Computed values

Crystal & Space group & Case & Theory & Remark & Net moment [μB/atom] \\
\hline
SrMnRhGe2 & - & thin (100)-oriented layer, t ≈ 8 Å, outermost Mn atoms replaced with Cu & r²SCAN & - & 0.3 \\
copper sulfate & P21/m & - & HISS & not the ground state & 0.2 \\
LaNiO3 & C2/c & (010) surface, 5.4 Å film & HISS & - & 0.2 \\
Fe4Ni3 & R3m & - & r²SCAN & - & 1.9 \\
copper(II) orthovanadate & - & thin (001)-oriented layer, t ≈ 12 Å, outermost O atoms replaced with S & r²SCAN & - & 0.2 \\
V2W5 & - & thin (001)-oriented layer, film thickness ~14 Å, {310}-oriented with respect to the parent cubic axes, Cr in place of the outermost W & WC & doubtful & 0.1 \\
Co3NiO8 & R-3m & 2D form, number of layers: 2 & r2SCAN-L & - & 0.2 \\
WVO4 & Pmn21 & - & HSE06 & doubtful: the k-mesh, or the interpolation on it, may be too coarse & 0.3 \\